Simulation summary

r2SCAN molecular dynamics predicts that the recoil ejection of HF from the surface of free-OH-terminated a-SiO2, reconstructed, then dosed with HF at 5.5 nm⁻² (kick along the outward normal to the group HF as a whole, which has no covalent bonds to the surface and whose F lies 2.78 Å below the highest atom, 1.45 nm² cell at 0 K, one trajectory after a recoil of 1.144 eV) (remark: may be off, as the trajectory didn't conserve energy well; a learned potential made the glass) has a local moment μ(HF) (within atomic spheres, t = 134.8 fs) of 0.00 μ_B, a local moment μ(HF) (within atomic spheres, t = 163.3 fs) of 0.00 μ_B and a local moment μ(HF) (within atomic spheres, t = 197.8 fs) of 0.00 μ_B.